Calculated properties

Calculations on orthorhombic TiSiO4 in Cmmm with PBE yield a bulk modulus of 236 GPa.

With PET-OMat-S (machine-learned potential), we obtain for orthorhombic MgY2NiAg in Cmmm a bulk modulus of 60 GPa.

With PBEsol, we obtain for cubic CaMgFeH6 in F-43m a bulk modulus of 72 GPa.

With PET-MAD-S 1.6 (machine-learned potential), we obtain for Al5P2As3 in R3m a bulk modulus of 72 GPa.

Experiment gives CdS (hexagonal, P63mc) a bulk modulus of 59 GPa (polycrystal, 293 K). With PBE, we obtain for B1 CdS a bulk modulus of 73 GPa.

Calculations on beta-Li3Sb (cell parameters taken from Li3Bi) with PET-OMat-S (machine-learned potential) yield a bulk modulus of 23 GPa.

With MACE-MPA-0 (machine-learned potential), we obtain for CuAu-ordered In0.5Ga0.5P a bulk modulus of 74 GPa.

In experiments on unstrained GaSb (F-43m), the bulk modulus is 55 GPa (crystalline). Calculations on hexagonal GaSb in P63mc (cell parameters taken from InSb) with r2SCAN+D3(BJ) yield a bulk modulus of 18 GPa.

Calculations on cubic AuGaAl in F-43m with PBE yield a bulk modulus of 90 GPa.

With WC, we obtain for zinc blende SnC a bulk modulus of 122 GPa.

With PET-OMat-S (machine-learned potential), we obtain for Ru2Ir3Si10 in I4/mmm a bulk modulus of 180 GPa.

In the lab, Sb (trigonal, R-3m) shows a bulk modulus of 40.4 GPa (single crystal, 295 K, Reuss value from single-crystal elastic constants). Calculations on rhombohedral Sb in R-3m (starting from the P21/m structure) with PBE+D3(BJ) yield a bulk modulus of 63 GPa.

With PET-MAD-S 1.6 (machine-learned potential), we obtain for tetragonal Cs4SnWCl12 in P4/mmm a bulk modulus of 11 GPa.

With SevenNet-l3i5 (machine-learned potential), we obtain for rhombohedral ordered In0.25Al0.75As0.25Sb0.75 in R3m a bulk modulus of 47 GPa.

Experimentally, GeO2 (P42/mnm) has a bulk modulus of 265 GPa (rutile, single crystal, isothermal, K' assumed 4, diamond anvil cell XRD). With rev-vdW-DF2, we obtain for rutile GeO2 in P42/mnm a bulk modulus of 201 GPa.

With PBE, we obtain for tetragonal ordered Sn0.25Si0.25Ge0.5 in P-4m2 a bulk modulus of 56 GPa.